Relaxed structures from a DFT study of Ta at the Σ7 (321)[-111] symmetric tilt grain boundary in fcc Cu

They can include metastable forms and reference structures, such as a clean host or a free molecule. Learned potentials proposed many of the starting structures, and made any amorphous part.

A periodic cell (Cu199Ta), relaxed in r2SCAN with the first 32 atoms held:
200
Lattice="8.2576 -3.8621 0 8.2576 7.7243 0 0 0 24.3917" pbc="T T T"
Cu 5.228 -0.902 0.662
Cu 3.164 2.96 0.662
Cu 9.357 2.96 0.662
Cu 7.293 6.822 0.662
Cu 3.298 0.558 1.048
Cu 9.491 0.558 1.048
Cu 7.427 4.42 1.048
Cu 13.62 4.42 1.048
Cu 9.492 -2.159 1.667
Cu 7.427 1.703 1.667
Cu 13.621 1.704 1.667
Cu 11.556 5.566 1.667
Cu 7.43 -0.774 1.836
Cu 5.365 3.088 1.836
Cu 11.559 3.088 1.836
Cu 9.494 6.95 1.836
Cu 4.968 -0.919 22.712
Cu 11.162 -0.919 22.712
Cu 9.097 2.943 22.712
Cu 15.29 2.943 22.712
Cu 6.919 -2.384 23.582
Cu 4.854 1.478 23.582
Cu 11.048 1.478 23.582
Cu 8.983 5.34 23.582
Cu 0.879 0.191 23.867
Cu 7.073 0.191 23.867
Cu 5.008 4.053 23.867
Cu 11.202 4.053 23.867
Cu 2.865 -1.233 23.986
Cu 9.059 -1.233 23.986
Cu 6.994 2.629 23.986
Cu 13.188 2.629 23.986
Cu 7.429 -3.18 2.5
Cu 5.364 0.687 2.495
Cu 11.558 0.682 2.5
Cu 9.492 4.546 2.493
Cu 5.384 -1.775 3.003
Cu 3.316 2.085 3.006
Cu 9.509 2.083 3.004
Cu 7.446 5.942 3.01
Cu 3.277 -0.413 3.403
Cu 9.473 -0.411 3.41
Cu 7.408 3.453 3.416
Cu 13.605 3.451 3.415
Cu 1.227 0.923 3.947
Cu 7.42 0.923 3.946
Cu 11.552 4.786 3.94
Cu 5.359 4.785 3.955
Cu 7.431 -1.527 4.376
Cu 5.364 2.339 4.381
Cu 11.561 2.338 4.363
Cu 9.495 6.195 4.377
Cu 5.338 -0.137 4.878
Cu 11.539 -0.14 4.89
Cu 9.474 3.722 4.88
Cu 15.671 3.72 4.89
Cu 3.292 1.231 5.354
Cu 9.477 1.232 5.36
Cu 7.418 5.095 5.381
Cu 13.615 5.1 5.358
Cu 9.474 -1.252 5.811
Cu 3.286 -1.248 5.806
Cu 7.404 2.615 5.814
Cu 13.61 2.615 5.815
Cu 1.23 0.12 6.306
Cu 7.396 0.114 6.299
Cu 5.347 3.98 6.331
Cu 11.546 3.991 6.289
Cu 7.408 -2.352 6.797
Cu 5.336 1.509 6.799
Cu 11.53 1.524 6.784
Cu 9.474 5.371 6.8
Cu 9.463 2.908 7.243
Cu 5.347 -0.957 7.255
Cu 3.281 2.902 7.266
Cu 7.429 6.777 7.268
Cu 3.282 0.403 7.74
Cu 9.444 0.382 7.745
Cu 13.61 4.27 7.742
Cu 7.416 4.262 7.776
Cu 9.454 -2.1 8.191
Cu 7.386 1.766 8.179
Cu 13.623 1.789 8.19
Cu 11.534 5.667 8.175
Cu 7.393 -0.722 8.706
Cu 5.358 3.131 8.749
Cu 11.514 3.221 8.666
Cu 9.479 7.013 8.703
Cu 5.311 0.695 9.249
Cu 7.369 -3.147 9.266
Ta 11.499 0.74 9.349
Cu 9.44 4.606 9.265
Cu 5.348 -1.766 9.598
Cu 3.267 2.035 9.611
Cu 9.397 2.166 9.566
Cu 7.434 5.986 9.625
Cu 3.27 -0.526 10.135
Cu 13.562 3.356 10.116
Cu 9.403 -0.581 10.178
Cu 7.379 3.381 10.167
Cu 1.178 0.875 10.537
Cu 7.388 0.911 10.514
Cu 11.514 4.764 10.524
Cu 5.424 4.814 10.599
Cu 5.452 2.361 11.422
Cu 7.486 -1.499 11.497
Cu 9.63 6.263 11.459
Cu 11.697 2.399 11.563
Cu 5.299 -0.197 11.68
Cu 9.556 1.222 11.723
Cu 9.464 3.661 11.683
Cu 15.608 3.67 11.7
Cu 11.527 -0.236 11.788
Cu 3.293 1.202 11.8
Cu 7.54 5.107 11.828
Cu 13.598 5.076 11.779
Cu 0.977 0.885 12.884
Cu 7.186 0.875 12.854
Cu 5.14 4.775 12.915
Cu 11.31 4.76 12.883
Cu 9.151 -0.553 13.241
Cu 7.069 3.28 13.226
Cu 2.936 -0.562 13.288
Cu 13.286 3.333 13.313
Cu 9.137 2.124 13.838
Cu 5.006 -1.722 13.873
Cu 2.932 2.122 13.901
Cu 7.072 6.014 13.891
Cu 4.994 0.757 14.044
Cu 7.065 -3.098 14.076
Cu 11.193 0.748 14.101
Cu 9.123 4.608 14.055
Cu 7.066 -0.693 14.699
Cu 4.995 3.161 14.706
Cu 11.19 3.162 14.702
Cu 9.127 7.025 14.719
Cu 9.103 -2.087 15.221
Cu 7.041 1.77 15.199
Cu 13.234 1.776 15.24
Cu 11.169 5.63 15.227
Cu 2.938 0.398 15.648
Cu 9.133 0.406 15.62
Cu 7.064 4.261 15.617
Cu 13.258 4.273 15.65
Cu 9.118 2.93 16.134
Cu 4.992 -0.924 16.152
Cu 11.184 -0.926 16.166
Cu 15.31 2.939 16.167
Cu 7.044 -2.332 16.592
Cu 4.981 1.523 16.584
Cu 11.169 1.527 16.599
Cu 9.103 5.379 16.585
Cu 0.861 0.136 17.102
Cu 7.058 0.139 17.09
Cu 4.991 3.996 17.101
Cu 11.179 3.994 17.097
Cu 2.917 -1.24 17.583
Cu 9.112 -1.232 17.578
Cu 7.049 2.626 17.566
Cu 13.237 2.628 17.589
Cu 2.921 1.251 18.024
Cu 9.112 1.253 18.016
Cu 7.047 5.111 18.017
Cu 13.24 5.116 18.024
Cu 4.978 -0.114 18.518
Cu 11.171 -0.113 18.526
Cu 9.105 3.744 18.515
Cu 15.299 3.751 18.526
Cu 7.049 -1.505 19.008
Cu 4.986 2.354 19.006
Cu 11.175 2.355 19.012
Cu 9.111 6.214 19.005
Cu 9.106 -2.902 19.471
Cu 7.041 0.961 19.463
Cu 13.235 0.958 19.472
Cu 11.168 4.818 19.47
Cu 2.907 -0.393 19.959
Cu 9.101 -0.391 19.96
Cu 7.038 3.468 19.954
Cu 13.229 3.471 19.964
Cu 4.979 -1.767 20.388
Cu 2.916 2.094 20.389
Cu 9.107 2.094 20.387
Cu 7.043 5.956 20.386
Cu 7.031 -3.136 20.918
Cu 4.967 0.724 20.915
Cu 11.159 0.725 20.918
Cu 9.095 4.586 20.914
Cu 7.055 -0.701 21.452
Cu 4.991 3.158 21.452
Cu 11.183 3.159 21.455
Cu 9.118 7.02 21.452
Cu 9.084 -2.095 21.797
Cu 7.02 1.767 21.795
Cu 13.212 1.766 21.798
Cu 11.148 5.63 21.796
Cu 2.904 0.499 22.332
Cu 9.098 0.501 22.334
Cu 7.033 4.361 22.329
Cu 13.226 4.364 22.335

A periodic cell (Cu199Ta), relaxed in r2SCAN with the first 32 atoms held:
200
Lattice="8.2576 -3.8621 0 8.2576 7.7243 0 0 0 24.3917" pbc="T T T"
Cu 5.228 -0.902 0.662
Cu 3.164 2.96 0.662
Cu 9.357 2.96 0.662
Cu 7.293 6.822 0.662
Cu 3.298 0.558 1.048
Cu 9.491 0.558 1.048
Cu 7.427 4.42 1.048
Cu 13.62 4.42 1.048
Cu 9.492 -2.159 1.667
Cu 7.427 1.703 1.667
Cu 13.621 1.704 1.667
Cu 11.556 5.566 1.667
Cu 7.43 -0.774 1.836
Cu 5.365 3.088 1.836
Cu 11.559 3.088 1.836
Cu 9.494 6.95 1.836
Cu 4.968 -0.919 22.712
Cu 11.162 -0.919 22.712
Cu 9.097 2.943 22.712
Cu 15.29 2.943 22.712
Cu 6.919 -2.384 23.582
Cu 4.854 1.478 23.582
Cu 11.048 1.478 23.582
Cu 8.983 5.34 23.582
Cu 0.879 0.191 23.867
Cu 7.073 0.191 23.867
Cu 5.008 4.053 23.867
Cu 11.202 4.053 23.867
Cu 2.865 -1.233 23.986
Cu 9.059 -1.233 23.986
Cu 6.994 2.629 23.986
Cu 13.188 2.629 23.986
Cu 7.431 -3.18 2.496
Cu 5.366 0.683 2.496
Cu 11.559 0.682 2.495
Cu 9.495 4.544 2.496
Cu 5.385 -1.781 3.004
Cu 3.321 2.081 3.006
Cu 9.513 2.08 3.004
Cu 7.449 5.941 3.006
Cu 3.288 -0.413 3.413
Cu 9.48 -0.416 3.411
Cu 7.415 3.447 3.413
Cu 13.609 3.448 3.411
Cu 1.237 0.916 3.946
Cu 7.429 0.916 3.945
Cu 5.364 4.776 3.943
Cu 11.558 4.779 3.946
Cu 7.439 -1.534 4.372
Cu 5.374 2.327 4.375
Cu 11.566 2.328 4.373
Cu 9.504 6.191 4.372
Cu 5.359 -0.145 4.885
Cu 11.55 -0.146 4.885
Cu 9.484 3.716 4.884
Cu 15.681 3.716 4.884
Cu 3.302 1.228 5.369
Cu 9.493 1.225 5.361
Cu 7.428 5.087 5.365
Cu 13.623 5.09 5.362
Cu 3.297 -1.257 5.809
Cu 9.491 -1.259 5.807
Cu 7.423 2.601 5.808
Cu 13.616 2.602 5.803
Cu 1.238 0.107 6.311
Cu 7.429 0.107 6.309
Cu 5.362 3.966 6.308
Cu 11.555 3.968 6.307
Cu 7.424 -2.359 6.79
Cu 5.358 1.499 6.799
Cu 11.547 1.5 6.792
Cu 9.485 5.365 6.791
Cu 5.362 -0.965 7.258
Cu 3.296 2.895 7.262
Cu 9.487 2.891 7.255
Cu 7.425 6.756 7.253
Cu 9.491 0.386 7.746
Cu 7.423 4.245 7.746
Cu 13.619 4.252 7.737
Cu 3.301 0.389 7.756
Cu 9.488 -2.096 8.179
Cu 7.419 1.76 8.182
Cu 13.61 1.764 8.17
Cu 11.549 5.629 8.175
Cu 7.429 -0.726 8.703
Cu 5.359 3.13 8.705
Cu 11.553 3.135 8.703
Cu 9.494 6.999 8.712
Cu 7.405 -3.17 9.218
Cu 11.529 0.699 9.234
Cu 9.461 4.561 9.217
Cu 5.344 0.697 9.25
Cu 5.37 -1.772 9.59
Cu 3.309 2.086 9.604
Cu 9.498 2.087 9.591
Cu 7.433 5.95 9.584
Cu 3.295 -0.492 10.131
Cu 9.48 -0.496 10.133
Cu 7.411 3.351 10.124
Cu 13.607 3.369 10.104
Cu 1.221 0.931 10.511
Cu 7.419 0.912 10.526
Cu 5.355 4.783 10.493
Cu 11.533 4.789 10.499
Cu 7.477 -1.517 11.275
Cu 5.463 2.371 11.38
Cu 11.669 2.394 11.377
Cu 9.591 6.256 11.363
Cu 11.526 -0.194 11.631
Cu 9.439 3.688 11.607
Cu 15.604 3.662 11.639
Cu 5.316 -0.192 11.683
Cu 3.319 1.233 11.814
Cu 9.537 1.245 11.792
Cu 7.466 5.094 11.775
Cu 13.614 5.09 11.785
Cu 0.946 0.813 12.843
Cu 13.366 0.931 12.823
Cu 11.254 4.739 12.843
Cu 7.178 0.926 12.875
Cu 9.046 -0.662 13.064
Cu 2.879 -0.58 13.24
Cu 6.979 3.334 13.236
Cu 13.19 3.312 13.252
Cu 9.08 2.306 13.778
Cu 7.008 6.045 13.843
Cu 4.901 -1.731 13.859
Cu 11.153 0.864 13.898
Cu 2.844 2.211 13.87
Cu 6.991 -3.091 14.003
Cu 4.918 0.791 14.007
Cu 9.071 4.699 13.996
Cu 6.945 -0.707 14.65
Cu 4.912 3.214 14.68
Cu 11.145 3.195 14.724
Cu 9.071 7.024 14.716
Cu 9.032 -2.133 15.164
Cu 6.945 1.821 15.187
Cu 13.197 1.789 15.198
Cu 11.112 5.643 15.215
Ta 9.108 0.423 15.505
Cu 2.897 0.418 15.602
Cu 7.037 4.298 15.598
Cu 13.225 4.282 15.623
Cu 4.938 -0.916 16.143
Cu 9.088 2.993 16.136
Cu 15.277 2.952 16.142
Cu 11.195 -0.949 16.175
Cu 7.008 -2.322 16.571
Cu 4.959 1.521 16.579
Cu 11.186 1.55 16.601
Cu 9.076 5.421 16.599
Cu 7.016 0.137 17.091
Cu 0.834 0.156 17.096
Cu 4.988 4.01 17.084
Cu 11.165 4.016 17.108
Cu 2.894 -1.225 17.574
Cu 9.095 -1.24 17.576
Cu 7.033 2.635 17.56
Cu 13.242 2.649 17.578
Cu 2.905 1.242 18.025
Cu 9.097 1.27 18.027
Cu 7.034 5.121 18.012
Cu 13.227 5.127 18.018
Cu 4.95 -0.111 18.525
Cu 11.158 -0.107 18.516
Cu 9.094 3.758 18.521
Cu 15.293 3.761 18.519
Cu 7.034 -1.501 19.004
Cu 4.971 2.359 18.995
Cu 11.17 2.366 19.011
Cu 9.1 6.224 19.006
Cu 9.099 -2.906 19.481
Cu 7.028 0.966 19.466
Cu 13.226 0.966 19.46
Cu 11.16 4.83 19.473
Cu 2.892 -0.392 19.967
Cu 9.089 -0.393 19.956
Cu 7.027 3.47 19.95
Cu 13.223 3.474 19.956
Cu 4.973 -1.763 20.386
Cu 2.907 2.1 20.385
Cu 9.101 2.101 20.397
Cu 7.036 5.959 20.385
Cu 7.025 -3.134 20.913
Cu 4.959 0.728 20.913
Cu 11.153 0.726 20.911
Cu 9.089 4.589 20.913
Cu 4.986 3.162 21.445
Cu 7.05 -0.7 21.453
Cu 11.181 3.16 21.453
Cu 9.114 7.018 21.463
Cu 9.079 -2.094 21.799
Cu 7.014 1.769 21.795
Cu 13.211 1.765 21.795
Cu 11.146 5.63 21.799
Cu 2.903 0.503 22.334
Cu 9.095 0.499 22.329
Cu 7.031 4.361 22.329
Cu 13.226 4.362 22.328

A periodic cell (Cu199Ta), relaxed in r2SCAN with the first 32 atoms held:
200
Lattice="8.2576 -3.8621 0 8.2576 7.7243 0 0 0 24.3917" pbc="T T T"
Cu 5.228 -0.902 0.662
Cu 3.164 2.96 0.662
Cu 9.357 2.96 0.662
Cu 7.293 6.822 0.662
Cu 3.298 0.558 1.048
Cu 9.491 0.558 1.048
Cu 7.427 4.42 1.048
Cu 13.62 4.42 1.048
Cu 9.492 -2.159 1.667
Cu 7.427 1.703 1.667
Cu 13.621 1.704 1.667
Cu 11.556 5.566 1.667
Cu 7.43 -0.774 1.836
Cu 5.365 3.088 1.836
Cu 11.559 3.088 1.836
Cu 9.494 6.95 1.836
Cu 4.968 -0.919 22.712
Cu 11.162 -0.919 22.712
Cu 9.097 2.943 22.712
Cu 15.29 2.943 22.712
Cu 6.919 -2.384 23.582
Cu 4.854 1.478 23.582
Cu 11.048 1.478 23.582
Cu 8.983 5.34 23.582
Cu 0.879 0.191 23.867
Cu 7.073 0.191 23.867
Cu 5.008 4.053 23.867
Cu 11.202 4.053 23.867
Cu 2.865 -1.233 23.986
Cu 9.059 -1.233 23.986
Cu 6.994 2.629 23.986
Cu 13.188 2.629 23.986
Cu 7.431 -3.18 2.493
Cu 5.367 0.686 2.493
Cu 11.563 0.684 2.496
Cu 9.497 4.548 2.481
Cu 5.386 -1.78 3
Cu 3.323 2.086 3.004
Cu 9.519 2.085 2.998
Cu 7.451 5.944 3.002
Cu 3.288 -0.41 3.406
Cu 9.483 -0.411 3.408
Cu 7.418 3.45 3.408
Cu 13.61 3.448 3.411
Cu 1.238 0.919 3.942
Cu 7.432 0.92 3.937
Cu 5.369 4.782 3.947
Cu 11.563 4.783 3.94
Cu 7.441 -1.532 4.364
Cu 5.379 2.335 4.374
Cu 11.573 2.332 4.375
Cu 9.507 6.19 4.364
Cu 5.36 -0.139 4.873
Cu 11.557 -0.137 4.888
Cu 9.491 3.73 4.86
Cu 15.68 3.714 4.878
Cu 9.5 1.235 5.348
Cu 3.306 1.235 5.356
Cu 7.434 5.092 5.365
Cu 13.629 5.093 5.355
Cu 3.304 -1.251 5.797
Cu 9.495 -1.255 5.798
Cu 7.43 2.61 5.802
Cu 13.625 2.605 5.812
Cu 1.236 0.098 6.287
Cu 7.432 0.113 6.289
Cu 5.373 3.976 6.317
Cu 11.569 3.98 6.3
Cu 7.428 -2.363 6.775
Cu 5.359 1.511 6.787
Cu 11.562 1.509 6.804
Cu 9.493 5.372 6.787
Cu 5.367 -0.96 7.242
Cu 9.502 2.918 7.202
Cu 3.31 2.911 7.263
Cu 7.435 6.759 7.261
Cu 3.294 0.398 7.722
Cu 9.501 0.398 7.708
Cu 13.633 4.262 7.736
Cu 7.44 4.249 7.76
Cu 9.497 -2.114 8.142
Cu 7.411 1.767 8.161
Cu 13.627 1.763 8.187
Cu 11.562 5.639 8.166
Cu 7.432 -0.733 8.659
Cu 5.375 3.143 8.723
Cu 11.576 3.154 8.699
Cu 9.505 7.01 8.704
Cu 7.43 -3.146 9.231
Cu 5.316 0.694 9.2
Cu 9.491 4.588 9.218
Cu 11.534 0.729 9.286
Cu 9.477 2.131 9.498
Cu 5.393 -1.757 9.589
Cu 3.32 2.092 9.591
Cu 7.464 5.954 9.601
Cu 9.493 -0.511 10.04
Cu 3.295 -0.482 10.1
Cu 13.67 3.389 10.081
Cu 7.449 3.338 10.179
Cu 1.225 0.947 10.506
Cu 7.372 0.865 10.475
Cu 5.404 4.785 10.523
Cu 11.586 4.816 10.502
Cu 5.483 2.323 11.346
Cu 7.584 -1.446 11.444
Cu 11.782 2.447 11.39
Cu 9.627 6.313 11.398
Cu 9.53 3.777 11.61
Cu 5.28 -0.218 11.668
Cu 11.6 -0.214 11.668
Cu 15.655 3.677 11.662
Cu 3.315 1.22 11.791
Ta 9.531 1.261 11.822
Cu 7.5 5.112 11.807
Cu 13.688 5.078 11.782
Cu 7.136 0.822 12.875
Cu 0.988 0.869 12.866
Cu 5.128 4.781 12.873
Cu 11.339 4.765 12.862
Cu 7.03 3.248 13.168
Cu 2.921 -0.571 13.265
Cu 13.259 3.324 13.289
Cu 9.069 -0.629 13.369
Cu 4.992 -1.713 13.865
Cu 2.909 2.134 13.882
Cu 7.047 6.025 13.878
Cu 7.056 -3.085 14.045
Cu 11.149 0.758 14.033
Cu 9.039 2.196 14.004
Cu 9.11 4.644 13.998
Cu 4.946 0.752 14.063
Cu 4.971 3.173 14.69
Cu 11.161 3.167 14.706
Cu 9.11 7.023 14.712
Cu 7.019 -0.698 14.76
Cu 6.979 1.768 15.225
Cu 13.216 1.771 15.219
Cu 11.15 5.624 15.213
Cu 9.08 -2.132 15.268
Cu 2.912 0.397 15.638
Cu 7.062 4.253 15.589
Cu 13.246 4.269 15.63
Cu 9.103 0.401 15.671
Cu 4.963 -0.93 16.161
Cu 11.163 -0.929 16.16
Cu 15.296 2.935 16.158
Cu 9.102 2.953 16.237
Cu 7.021 -2.344 16.61
Cu 4.947 1.523 16.589
Cu 11.155 1.525 16.587
Cu 9.091 5.384 16.581
Cu 0.842 0.116 17.122
Cu 7.031 0.139 17.119
Cu 4.976 3.997 17.083
Cu 11.176 4.002 17.103
Cu 2.903 -1.238 17.578
Cu 9.094 -1.238 17.594
Cu 7.026 2.627 17.578
Cu 13.227 2.626 17.575
Cu 2.901 1.247 18.027
Cu 9.097 1.249 18.043
Cu 7.035 5.107 18.012
Cu 13.229 5.113 18.027
Cu 4.96 -0.114 18.527
Cu 11.159 -0.112 18.52
Cu 15.283 3.742 18.529
Cu 9.096 3.76 18.555
Cu 7.034 -1.508 19.019
Cu 4.971 2.355 19.004
Cu 11.167 2.356 19.008
Cu 9.101 6.211 19.015
Cu 9.091 -2.905 19.475
Cu 7.027 0.959 19.48
Cu 13.224 0.958 19.464
Cu 11.163 4.825 19.475
Cu 2.897 -0.395 19.963
Cu 9.092 -0.395 19.97
Cu 7.027 3.466 19.961
Cu 13.22 3.466 19.96
Cu 4.97 -1.768 20.393
Cu 2.906 2.095 20.386
Cu 9.099 2.094 20.396
Cu 7.035 5.953 20.388
Cu 7.022 -3.139 20.92
Cu 4.958 0.726 20.918
Cu 11.154 0.724 20.915
Cu 9.089 4.591 20.933
Cu 7.051 -0.705 21.459
Cu 4.985 3.159 21.451
Cu 11.179 3.159 21.452
Cu 9.114 7.022 21.454
Cu 9.08 -2.098 21.801
Cu 7.012 1.765 21.803
Cu 13.208 1.766 21.797
Cu 11.144 5.628 21.802
Cu 2.902 0.501 22.334
Cu 9.095 0.502 22.337
Cu 7.028 4.361 22.332
Cu 13.224 4.362 22.334

A slab (Cu199Ta), relaxed in r2SCAN with the first 32 atoms held:
200
Lattice="8.2576 -3.8621 0 8.2576 7.7243 0 0 0 36.37" pbc="T T F"
Cu 4.974 -0.899 16.291
Cu 11.168 -0.899 16.291
Cu 9.103 2.963 16.291
Cu 15.297 2.963 16.291
Cu 6.921 -2.365 17.173
Cu 4.856 1.497 17.173
Cu 11.05 1.497 17.173
Cu 8.985 5.359 17.173
Cu 0.884 0.216 17.443
Cu 7.078 0.216 17.443
Cu 5.014 4.078 17.443
Cu 11.207 4.078 17.443
Cu 2.869 -1.207 17.562
Cu 9.063 -1.207 17.562
Cu 6.998 2.655 17.562
Cu 13.192 2.655 17.562
Cu 5.237 -0.889 18.631
Cu 11.431 -0.889 18.631
Cu 9.366 2.973 18.631
Cu 15.559 2.973 18.631
Cu 3.312 0.571 19.028
Cu 9.506 0.571 19.028
Cu 7.441 4.433 19.028
Cu 13.635 4.433 19.028
Cu 9.502 -2.153 19.629
Cu 7.438 1.709 19.629
Cu 13.631 1.709 19.629
Cu 11.566 5.571 19.629
Cu 7.442 -0.772 19.793
Cu 5.377 3.09 19.793
Cu 11.571 3.09 19.793
Cu 9.506 6.952 19.793
Cu 9.111 -2.84 6.509
Cu 7.047 1.022 6.508
Cu 13.24 1.022 6.509
Cu 11.176 4.884 6.508
Cu 2.886 -0.374 6.902
Cu 9.079 -0.373 6.901
Cu 7.014 3.489 6.901
Cu 13.208 3.489 6.901
Cu 4.95 -1.745 7.311
Cu 2.886 2.117 7.311
Cu 9.079 2.117 7.311
Cu 7.015 5.98 7.31
Cu 7.003 -3.139 7.755
Cu 4.939 0.724 7.755
Cu 11.132 0.724 7.755
Cu 9.068 4.586 7.755
Cu 6.99 -0.69 8.221
Cu 4.926 3.172 8.222
Cu 11.119 3.172 8.221
Cu 9.054 7.035 8.223
Cu 9.061 -2.031 8.763
Cu 6.996 1.831 8.763
Cu 13.189 1.831 8.763
Cu 11.125 5.693 8.763
Cu 2.885 0.461 9.226
Cu 9.079 0.46 9.226
Cu 7.015 4.322 9.226
Cu 13.208 4.322 9.226
Cu 4.956 -0.919 9.695
Cu 11.149 -0.919 9.696
Cu 9.084 2.943 9.696
Cu 15.278 2.943 9.696
Cu 7.017 -2.302 10.172
Cu 4.952 1.56 10.172
Cu 11.145 1.56 10.173
Cu 9.081 5.422 10.173
Cu 0.828 0.166 10.643
Cu 7.021 0.166 10.641
Cu 4.957 4.028 10.643
Cu 11.15 4.028 10.642
Cu 2.895 -1.208 11.129
Cu 9.089 -1.209 11.13
Cu 7.024 2.653 11.13
Cu 13.217 2.653 11.13
Cu 2.896 1.278 11.598
Cu 9.089 1.278 11.598
Cu 7.025 5.141 11.598
Cu 13.218 5.141 11.598
Cu 4.96 -0.094 12.08
Cu 11.153 -0.093 12.082
Cu 9.088 3.769 12.081
Cu 15.281 3.769 12.08
Cu 7.031 -1.477 12.572
Cu 4.967 2.384 12.573
Cu 11.16 2.385 12.574
Cu 9.096 6.247 12.574
Cu 9.091 -2.877 13.034
Cu 7.026 0.985 13.033
Cu 13.219 0.985 13.034
Cu 11.155 4.848 13.032
Cu 2.897 -0.372 13.523
Cu 9.089 -0.373 13.523
Cu 7.025 3.49 13.523
Cu 13.218 3.49 13.523
Cu 4.971 -1.743 13.963
Cu 2.906 2.119 13.963
Cu 9.099 2.119 13.963
Cu 7.035 5.982 13.963
Cu 7.026 -3.118 14.48
Cu 4.961 0.744 14.481
Cu 11.154 0.745 14.482
Cu 9.092 4.607 14.482
Cu 7.052 -0.683 15.019
Cu 4.987 3.179 15.021
Cu 11.181 3.18 15.02
Cu 9.117 7.041 15.022
Cu 9.081 -2.076 15.371
Cu 7.016 1.785 15.37
Cu 13.21 1.785 15.37
Cu 11.147 5.648 15.369
Cu 2.907 0.519 15.898
Cu 9.1 0.518 15.897
Cu 7.036 4.38 15.896
Cu 13.23 4.38 15.896
Cu 7.442 -3.174 20.475
Cu 5.383 0.687 20.476
Cu 11.574 0.689 20.478
Cu 9.508 4.553 20.466
Cu 5.4 -1.773 20.982
Cu 3.336 2.09 20.978
Cu 9.527 2.089 20.979
Cu 7.462 5.951 20.982
Cu 3.303 -0.411 21.387
Cu 9.495 -0.414 21.387
Cu 13.622 3.447 21.389
Cu 7.427 3.45 21.39
Cu 1.248 0.914 21.904
Cu 7.445 0.925 21.914
Cu 5.38 4.789 21.921
Cu 11.575 4.787 21.914
Cu 7.456 -1.52 22.346
Cu 5.389 2.339 22.349
Cu 9.519 6.2 22.348
Cu 11.582 2.34 22.351
Cu 9.503 3.728 22.849
Cu 5.373 -0.142 22.87
Cu 11.568 -0.14 22.868
Cu 15.695 3.721 22.869
Cu 3.308 1.23 23.328
Cu 9.507 1.23 23.331
Cu 7.445 5.092 23.343
Cu 13.642 5.096 23.333
Cu 9.51 -1.262 23.778
Cu 3.312 -1.248 23.789
Cu 7.435 2.613 23.794
Cu 13.634 2.613 23.796
Cu 1.249 0.124 24.288
Cu 7.438 0.122 24.289
Cu 5.378 3.983 24.296
Cu 11.577 3.993 24.284
Cu 7.451 -2.34 24.759
Cu 5.362 1.506 24.757
Cu 11.569 1.516 24.766
Cu 9.507 5.38 24.76
Cu 3.313 2.874 25.241
Cu 9.506 2.9 25.224
Cu 5.376 -0.975 25.255
Cu 7.441 6.748 25.252
Cu 3.304 0.394 25.726
Cu 9.505 0.374 25.709
Cu 7.443 4.25 25.745
Cu 13.65 4.272 25.713
Cu 9.488 -2.073 26.198
Cu 7.42 1.77 26.191
Cu 13.64 1.786 26.189
Cu 11.557 5.655 26.192
Cu 7.428 -0.685 26.701
Cu 5.386 3.15 26.678
Cu 11.605 3.194 26.674
Cu 9.489 7.055 26.674
Cu 7.416 -3.163 27.147
Cu 11.606 0.667 27.129
Cu 5.349 0.681 27.161
Cu 9.484 4.598 27.165
Cu 5.321 -1.809 27.626
Cu 3.263 2.053 27.61
Cu 7.4 5.929 27.62
Ta 9.517 2.053 27.734
Cu 13.591 3.404 28.147
Cu 3.241 -0.462 28.15
Cu 9.435 -0.513 28.21
Cu 7.36 3.419 28.201
Cu 1.184 0.918 28.629
Cu 5.322 4.829 28.615
Cu 11.503 4.809 28.628
Cu 7.362 0.936 28.697
Cu 7.372 -1.532 29.089
Cu 5.32 2.344 29.081
Cu 9.46 6.217 29.091
Cu 11.591 2.395 29.232
Cu 5.282 -0.169 29.5
Cu 11.523 -0.118 29.458
Cu 15.644 3.722 29.491
Cu 9.455 3.756 29.637
Cu 3.275 1.262 29.867
Cu 13.597 5.09 29.886
Cu 7.4 5.157 29.888
Cu 9.49 1.235 30.055
